First-principles data

Tl₂MnGeF₆ [Fm3̄m, No. 225] by r2SCAN+U => average volume per atom 16.3 Å3/atom
Mg₂IrSn₂ intermetallic [C2/m, No. 12] by r2SCAN => Fermi-level DOS projected onto Ir 5d orbitals (per eV per Ir atom) 0.41, Fermi-level DOS projected onto Sn 5s orbitals (per eV per Sn atom) 0.041, Fermi-level DOS projected onto Sn 5p orbitals (per eV per Sn atom) 0.47
indium fluoride InF₃ [Pm3̄m, No. 221] by HSE06 => calculated E_g (direct) 6.90 eV, calculated band gap including spin-orbit coupling 6.12 eV; vs experiment: InF3 (R-3c): band gap = 8.2 eV
La4Ir2Pt [I-42d] by r2SCAN => zz component of the La electric-field-gradient tensor in its principal axis system -5.22 ×10²¹ V/m², electric field gradient asymmetry η at the lanthanum nucleus 0.44, La quadrupolar coupling constant C_Q (absolute value) 26.0 MHz, highest nuclear quadrupole resonance frequency of lanthanum 5.46 MHz
Sc₅CP₂ [Pbam, No. 55] by r2SCAN => Bader partial charge averaged over Sc sites 1.35 e, Bader partial charge averaged over C sites -2.45 e, Bader partial charge averaged over P sites -2.15 e
TlSnBrF₂ [P2₁/m, No. 11] by r2SCAN+rVV10 => electron band mass 0.57 mₑ
NiFe3Sn2(PO4)6 [R3] by HSE06 => calculated E_g (direct) 1.12 eV, calculated band gap including spin-orbit coupling 1.09 eV
PuMnBe2H8 [P-31m] by r2SCAN => convex hull distance ΔE_hull 23 meV per atom, atomisation energy per atom 2.96 eV/atom, ρ 6.12 g/cc, ΔE_f with SOC -0.230 eV/atom
Y₆AuZn₅ intermetallic [Cmmm, No. 65] by r2SCAN => average Bader volume of Y 17.2 Å³, average Bader volume of Au 33.4 Å³, average Bader volume of Zn 27.1 Å³
MnF₃·3H₂O [P2₁/c, No. 14] by r2SCAN+U+rVV10 => convex hull distance ΔE_hull 0.0 meV per atom, ρ 2.23 g/cc; vs experiment: MnF3(H2O)3 (NiSnCl6(H2O)6 (I6_1) type, R-3): density = 2.114 g/cm³ (powder, X-ray density)
TlBr₂F [C2/m, No. 12] by r2SCAN+rVV10 => in-plane effective electron mass m*_e,∥ 0.54 mₑ, n-type DOS effective mass 0.52 mₑ, effective conduction band density of states (300 K) 9.4e+18 cm^-3, energy separation to the next conduction band 0.82 eV, effective mass of holes 2.5 mₑ, in-plane effective mass of holes 3.2 mₑ
La2Ag3Sn2 [C2/m] by r2SCAN => nearest-neighbour Ag–Ag distance 2.78 Å, d_NN(Ag–Sn) 2.87 Å, d_NN(La–Ag) 3.20 Å
Mo₂Ni₅Ir₂ intermetallic [P1̄, No. 2] by r2SCAN => interband imaginary permittivity ε″ at 3 eV 26, interband imaginary permittivity ε″ at 5 eV 7.8
samarium neptunium nitride Sm₃NpN₄ [P2/c, No. 13] by r2SCAN => d_NN(Np–N) 2.42 Å, d_NN(Sm–N) 2.49 Å
C11H10F2O2 [P-1] by r2SCAN+rVV10 shifted to the HSE06 gap => n (λ = 589 nm, E at 48° to a) 1.53, refractive index at 589 nm in a direction 34° from the b axis 1.81, n (λ = 589 nm, E at 42° to a) 2.30
EuAu2Ge2 [I4/mmm] by r2SCAN => Fermi-level DOS projected onto Eu 5d orbitals (per eV per Eu atom) 0.35, Fermi-level DOS projected onto Eu 4f orbitals (per eV per Eu atom) 0.74, Fermi-level DOS projected onto Au 5d orbitals (per eV per Au atom) 0.097, Fermi-level DOS projected onto Ge 4s orbitals (per eV per Ge atom) 0.049, Fermi-level DOS projected onto Ge 4p orbitals (per eV per Ge atom) 0.31
holmium platinum fluoride HoPtF₇ [P2₁/c, No. 14] by r2SCAN => average volume per atom 13.8 Å3/atom
cesium thallium cobalt chloride CsTlCo₂Cl₈ [P1̄, No. 2] by r2SCAN+U+rVV10 shifted to the HSE06 gap => calculated absorption onset relative to the band gap 0.00 eV, threshold energy for direct absorption of 10 per micrometer 2.07 eV, α_direct at λ = 589 nm 9.9 per μm, photovoltaic efficiency limit of a 0.5 μm film from direct optical transitions 22.0 %
scandium niobium arsenide ScNbAs₂ [R3m, No. 160] by r2SCAN => zz component of the Sc electric-field-gradient tensor in its principal axis system -0.54 ×10²¹ V/m², electric field gradient asymmetry η at the scandium nucleus 0.00, Sc quadrupolar coupling constant C_Q (absolute value) 2.90 MHz, highest nuclear quadrupole resonance frequency of scandium 0.621 MHz, zz component of the Nb electric-field-gradient tensor in its principal axis system -4.42 ×10²¹ V/m², electric field gradient asymmetry η at the niobium nucleus 0.00
UAsS [P4/nmm, No. 129] by r2SCAN => Fermi-level DOS projected onto U 6d orbitals (per eV per U atom) 0.12, Fermi-level DOS projected onto U 5f orbitals (per eV per U atom) 1.20, Fermi-level DOS projected onto As 4s orbitals (per eV per As atom) 0.026, Fermi-level DOS projected onto As 4p orbitals (per eV per As atom) 0.19, Fermi-level DOS projected onto S 3p orbitals (per eV per S atom) 0.041
lanthanum vanadium iridium phosphide La₂VIr₃P₄ [P4̄m2, No. 115] by r2SCAN => DOS at the Fermi level 0.37 per eV per atom
KCeSiS₄ [P2₁/m, No. 11] by r2SCAN+rVV10 => electron band mass 23.00 mₑ
magnesium scandium selenide MgSc₂Se₃ [Immm, No. 71] by r2SCAN => ρλ product along the least favorable axis 39.7 ×10⁻¹⁶ Ω m²
K3NO4 [Pnma] by r2SCAN => convex hull distance ΔE_hull 0.0 meV per atom, atomisation energy per atom 3.50 eV/atom, ρ 2.65 g/cc